{"formula": "TaPO2N2", "sg": "I41md", "case": "compare: mixture", "xc": "RPBE against the same mixture", "RPBE formation energy with respect to the mixture of competing phases [meV per atom]": 71}
{"formula": "RbLiMgI4", "sg": "I-4", "case": "compare: mixture", "xc": "RPBE against the same mixture", "RPBE formation energy with respect to the mixture of competing phases [meV per atom]": 1}
{"formula": "Ta4TiN5", "sg": "P6_3/mmc", "case": "compare: mixture", "xc": "RPBE against the same mixture", "RPBE formation energy with respect to the mixture of competing phases [meV per atom]": 54}
{"formula": "BePO3F", "sg": "R3", "case": "compare: mixture", "xc": "RPBE against the same mixture", "RPBE formation energy with respect to the mixture of competing phases [meV per atom]": 5}
{"formula": "MgTi2Rh5Pd4", "sg": "Pmm2", "case": "compare: mixture", "xc": "RPBE against the same mixture", "RPBE formation energy with respect to the mixture of competing phases [meV per atom]": 28}
{"formula": "PdAcYSe2S", "sg": "Cmcm", "case": "compare: mixture", "xc": "RPBE against the same mixture", "RPBE formation energy with respect to the mixture of competing phases [meV per atom]": 13}
{"formula": "ZnNiGe", "sg": "F-43m", "case": "compare: mixture", "xc": "RPBE against the same mixture", "RPBE formation energy with respect to the mixture of competing phases [meV per atom]": 50}
{"formula": "Cs2Ce(PO4)2", "sg": "P-3m1", "case": "compare: mixture", "xc": "RPBE against the same mixture", "RPBE formation energy with respect to the mixture of competing phases [meV per atom]": -44}
{"formula": "half-Heusler ScPtSb", "sg": "F-43m", "case": "compare: mixture", "xc": "RPBE against the same mixture", "RPBE formation energy with respect to the mixture of competing phases [meV per atom]": -241}
{"formula": "LuPbO2F", "sg": "Pnma", "case": "compare: mixture", "xc": "RPBE against the same mixture", "RPBE formation energy with respect to the mixture of competing phases [meV per atom]": 39}
{"formula": "B32 InLi", "case": "compare: mixture", "xc": "RPBE against the same mixture", "RPBE formation energy with respect to the mixture of competing phases [meV per atom]": 13}
{"formula": "IrLaSi3", "sg": "I4mm", "case": "compare: mixture", "xc": "RPBE against the same mixture", "RPBE formation energy with respect to the mixture of competing phases [meV per atom]": -62}
{"formula": "KOH·2H2O", "sg": "P4mm", "case": "compare: mixture", "xc": "RPBE against the same mixture", "RPBE formation energy with respect to the mixture of competing phases [meV per atom]": 3}
{"formula": "Th5Si3N", "sg": "P6_3/mcm", "case": "compare: mixture", "xc": "RPBE against the same mixture", "RPBE formation energy with respect to the mixture of competing phases [meV per atom]": 36}
{"formula": "HgTlF3", "sg": "Pm-3m", "case": "compare: mixture", "xc": "RPBE against the same mixture", "RPBE formation energy with respect to the mixture of competing phases [meV per atom]": 17}
{"formula": "Ni8Rb9O17", "sg": "Imm2", "case": "compare: mixture", "xc": "RPBE against the same mixture", "RPBE formation energy with respect to the mixture of competing phases [meV per atom]": 32}